DFT results

According to SCAN+rVV10, tetragonal La$_{2}$CuAu$_{3}$Sn$_{4}$ (space group P$\bar{4}$m2, No. 115) has a calculated band gap E$_{g}$ of 0.00 eV.